Calculated properties

Sn3IrS8 (space group C2/m); r²SCAN+rVV10; layer work function 6.73 eV; layer net moment 1 μB per formula unit; layer thickness between outermost nuclei 3.01 Å; layer spacing in the crystal 5.43 Å; shortest contact between layers 3.21 Å
Ti₃P₂S₈ (space group P3̄m1, no. 164); r²SCAN+rVV10; layer work function 4.61 eV; layer net moment 2 μB per formula unit; layer thickness between outermost nuclei 4.92 Å; layer strain when freed 0.5 %; layer spacing in the crystal 7.06 Å; shortest contact between layers 3.27 Å
TiV2S6 (space group C2/m); r²SCAN+rVV10; layer work function 6.00 eV; layer net moment 2.07 μB per formula unit; layer thickness between outermost nuclei 2.91 Å; layer strain when freed 0.0 %; layer spacing in the crystal 5.97 Å; shortest contact between layers 3.59 Å
CrSbTe₄ (space group C2/m, no. 12); r²SCAN+rVV10; layer work function 5.28 eV; layer net moment 2.47 μB per formula unit; layer thickness between outermost nuclei 3.41 Å; layer spacing in the crystal 5.91 Å; shortest contact between layers 3.42 Å
PdCrSe4 (space group C2/m); r²SCAN+rVV10; layer work function 5.88 eV; layer thickness between outermost nuclei 2.98 Å; layer spacing in the crystal 5.27 Å; shortest contact between layers 3.29 Å
MnSnSe₄ (space group C2/m, no. 12); r²SCAN+rVV10; layer work function 5.86 eV; layer net moment 2.96 μB per formula unit; layer thickness between outermost nuclei 3.04 Å; layer spacing in the crystal 5.95 Å; shortest contact between layers 3.54 Å